DFT results

Task: estimate the VASP (PBEsol, Makov-Payne) result for threefold oxygen vacancy next to the dopant in Sn-doped HfO₂ at Δμ(O) = −4 eV (remark: Fermi level 2 eV below the conduction edge).
Answer: formation energy E_f 2.77 eV